Calculated properties

crystal  symmetry  case  theory  remark  result
SrGa2O4  P21/c  Ga on Sr's site, site 4e at 0.22 0.61 0.23  DD-RSH-CAM  -  zero phonon line (hole capture at charge 0) 3.90 eV; relaxation energy (hole capture at charge 0) 1.44 eV; mean phonon energy (hole capture at charge 0) 62 meV; classical barrier to nonradiative capture (hole capture at charge 0) 1.04 eV; emission peak if radiative (hole capture at charge 0) 2.45 eV; emission width at 300 K (hole capture at charge 0) 0.77 eV
rhombohedral ZrHSeBr  R3m, rhombohedral  -  r²SCAN+rVV10  -  energy above hull 0.0 meV/atom; cohesive energy 4.46 eV/atom; density 5.46 g/cm³
hexagonal FeNb₄S₈  P6₃/mmc, hexagonal  (101̄0) surface, terminated by half a plane of Nb over 2 S, 2 S, FeNb₂, 2 S, 2 S, 2 Nb and 2 S  DFT-r2SCAN  -  surface energy 1.16 J/m²
monoclinic PbTi₃O₇  P2₁/m, monoclinic  self-trapped hole  DFT-r2SCAN  -  trapping energy 0.41 eV; level above valence band 1.20 eV; distortion energy 0.79 eV; hopping barrier 0.10 eV
rhombohedral Zr₂Ru₃Sb₂  R3m, rhombohedral  (101̄1) surface, terminated by half a plane of Sb over Ru, Zr, Ru, Sb and Ru and, on the other side, terminated by half a plane of Sb over Zr  DFT-r2SCAN  -  mean surface energy 1.99 J/m²; mean tensile surface stress averaged over directions 1.9 N/m
Hf0.629Zr0.371S2  P-3m1  random alloy  r²SCAN+rVV10  -  mixing energy 0.5 meV/atom; interaction parameter 0.007 eV per shared site; density 5.16 g/cm³; volume above Vegard's law 0.0 %
orthorhombic C₄H₇ClN₂Na₂O₄S  Imma, orthorhombic  V_{S} center  r²SCAN+rVV10 with HSE06 band edges  -  unpaired electrons (charge +1) 1; unpaired electrons (charge 0) 0.00
cubic Cd₃ZnS₄  P4̄3m, cubic  S_{Cd} center, optimal growth conditions for forming the defect  r²SCAN with HSE06 band edges  further charges may be stable  formation energy with Fermi level at valence band top (charge +3) 1.30 eV; formation energy with Fermi level at valence band top (charge +2) 1.09 eV; formation energy with Fermi level at valence band top (charge +1) 1.25 eV; formation energy with Fermi level at valence band top (charge 0) 2.04 eV; formation energy with Fermi level at valence band top (charge -1) 3.88 eV; formation energy with Fermi level at valence band top (charge -2) 5.71 eV
monoclinic SrSc₂F₈  C2/m, monoclinic  Li_{Sr} center  r²SCAN with HSE06 band edges  further charges may be stable  transition level above valence band (0/-1) 2.68 eV; transition level below conduction band (0/-1) 5.42 eV
Heusler alloy Ru₂TiGe  -  Ge and Ti on each other's sites, charge: 0  DFT-r2SCAN  -  energy to exchange two nearby atoms 1.57 eV
beta-Si₃N₄  -  nearest-neighbor Oᵢ–B_{Si} pair  DFT-r2SCAN  the host may rearrange around B_Si–O_i(-3); B_Si–O_i can rearrange into a lower defect; the host may rearrange around O_i(-2)  binding energy (positive if they attract) (B_Si(-1) + O_i(-2) → B_Si–O_i(-3)) -0.50 eV
Y2IrPtSi4  Amm2  (001) surface, ending in half a plane of Y over Pt and, on the other side, ending in half a plane of Y over Si  DFT-r2SCAN  -  mean surface energy 1.74 J/m²; mean tensile surface stress averaged over directions 1.5 N/m